{"compound": "AgScSnO4", "space_group": "I-4", "method": "DFT-PBEsol", "energy of formation [eV per atom]": -1.74}
{"compound": "monoclinic La2Sn2S3OCl2", "space_group": "Pm, No. 6", "method": "DFT-r2SCAN", "bulk modulus [GPa]": 14}